PoHgSe2 [C2/m] by HSE06+D3 (remark: doubtful) => m_e* 0.42 m_0
MoWSnS6 [Cm] by rev-vdW-DF2 => m_e* 0.99 m_0
Mg2Pb8Te5SSe4 [Amm2] by SCAN+rVV10 => m_e* 0.40 m_0
Na4H4Cl5F3 [Cm] by LDA => m_e* 0.47 m_0
Ga4AlP3As2 [R3m] by TM => m_e* 0.37 m_0
KRbSe5 [Cm] by HSE => m_e* 0.65 m_0
SnZn2Se4 [P-42m] by r²SCAN => m_e* 0.15 m_0
Sn3GeSe4S4 [P1] by LDA => m_e* 0.25 m_0